DFT results

When an In atom (bonded to 5 O at 2.11 to 2.18 Å) in amorphous InGaZnO4 (cooled at 3 K/ps) (defect-free, quenched sample 3) is calculated with LAK on r2SCAN geometries (remark: such values missed their lab check, which had only other elements; a learned potential made the glass), the quadrupole coupling constant C_Q of ¹¹⁵In is -124 MHz.